Formula, Space group, Functional, r2SCAN-calculated ε_inf
ordered Cs0.5Rb0.5Cl, No. 51, DFT (r2SCAN), 2.68